Calculated properties

| crystal | symmetry | system | method | remark | result | experimental value |
|---|---|---|---|---|---|---|
| MoHf3Se6 | R-3 | - | SevenNet-l3i5 (machine-learned potential) | - | cell volume per atom 22 Å^3/atom | - |
| BaLaFeNbO6 | Cm | - | PBEsol+DMFT | - | calculated VBM–CBM gap 1.5 eV | - |
| TiSi4C5 | R3m | - | DFT (PBEsol) | - | electron effective mass 0.52 m_e | - |
| MgZrAu | P4/nmm | - | HSE06 hybrid DFT | - | cell volume per atom 20 Å^3/atom | - |
| TlLiNaPO4 | I-4 | - | HSE06 hybrid DFT | - | density ρ 5.092 g/cm3; mean nearest-neighbor separation 1.869 Å; lattice parameter along the a axis 5.397 Å; length of lattice vector c 7.372 Å; mean bond length between the Li site and its 4 nearest neighbours 2.020 Å | - |
| CdS | R3m | under uniaxial strain of +3% in the [1-100] direction, other dimensions fixed | r2SCAN meta-GGA | - | calculated VBM–CBM gap 1.5 eV | unstrained CdS (P63mc): band gap 2.42 eV (bulk) |
| AuAg2Pt3Mg6Ba3 | Fmm2 | under biaxial strain of +3% in the (010) plane | DFT (PBEsol) | - | strain energy per atom 11.27 meV per atom; mean biaxial stress (tension positive) 2.504 GPa | - |
| C23H12F3NO6Se4 | P-1 | - | HSE06+D3(BJ) | - | calculated Eg^dir 1.870 eV; reciprocal of the direction-averaged inverse hole effective mass 3.061 m_e | - |
| FeTa | Pm-3m | spin-parallel state | DFT (PBEsol) | - | mean density of states in a window of roughly ±0.4 eV centred on EF 0.826 states/eV per atom; spin polarization near EF 58.68 %; largest local spin magnetic moment μ_spin 1.093 μB | - |
| MoCrSm2O8 | I-4m2 | uniaxial strain ∥ [001]: +1.5% | HISS | doubtful: the run may have ended in a false, metastable or unconverged electronic or spin state | largest local spin magnetic moment μ_spin 5.387 μB | - |
| CsO2Cl | Cmcm | +1.5% biaxial strain in the (100) plane | PET-OMat-S (machine-learned potential) | - | cell volume per atom 25 Å^3/atom | - |
| NiFe3 | P4/mmm | - | DFT (PBEsol) | - | longitudinal acoustic velocity (polycrystalline average) 5.862 km/s; S-wave velocity of the polycrystalline material 2.814 km/s; ΘD (elastic) 422.9 K | - |
| CuGePS | R3m | - | DFT (PBEsol) | - | mean density of states in a window of roughly ±0.2 eV centred on EF 0.085 states/eV per atom; Voigt–Reuss–Hill shear modulus 41.02 GPa; Hill-averaged Young's modulus 106.6 GPa; elastic stiffness c11 142.8 GPa; elastic stiffness c12 66.81 GPa; elastic stiffness c13 49.78 GPa | - |
| hafnon (HfSiO4) | - | - | AM05 | - | calculated VBM–CBM gap 5.4 eV | HfSiO4 (amorphous): band gap 6.0 eV |
| CB4Cl6O | R3m | +3% shear strain between [11-20] and [0001] | DFT-LDA | doubtful: the result may have an error that comes from the set-up or the analysis | reciprocal of the direction-averaged inverse hole effective mass 4.954 m_e | - |
| Au2PtSc3 | P4/mmm | - | DFT (PBEsol) | - | E_f -1.0 eV/atom | - |